Computed values

Ca3CuN2O in P4/mmm
functional: DFT (PBEsol)
single-crystal elastic constant C33: 247.8 GPa
single-crystal elastic constant C44: 45.73 GPa
Poisson's ratio (Voigt–Reuss–Hill average): 0.262
speed of sound (longitudinal, polycrystalline): 6.828 km s⁻¹
transverse wave speed c$_{T}$ in a polycrystalline solid: 3.878 km s⁻¹
Θ$_{D}$ (elastic): 525.8 K

Y4As3Sb in Cmmm
functional: DFT (r2SCAN)
a: 8.390 Å
b lattice parameter: 11.85 Å
length of lattice vector c: 4.182 Å